Simulation summary

Formula	Case	Method	Remark	Short lattice constant of the pseudocubic cell [Å]	Intermediate pseudocubic lattice constant [Å]	Longest pseudocubic lattice parameter [Å]
vacancy-compensated La-doped ZrO2 (monoclinic, P21/c) with 12.5% La on cation sites and 3.12% vacancies on O sites	clamped to the polar phase's (001) plane at 0% biaxial strain, in its own lowest orientation, one quasi-random Zr28La4O62 cell	r2SCAN+rVV10	not checked against measurements	5.140	5.275	5.374
antipolar orthorhombic (Pbca) ZrO2 doped with 3.12 cat.% Ba, charge-compensated by oxygen vacancies on 1.56% of the O sites	clamped to the polar phase's (001) plane at 0% biaxial strain, in its own lowest orientation, one quasi-random Zr31BaO63 cell	r2SCAN+rVV10	not checked against measurements	5.062	5.103	5.291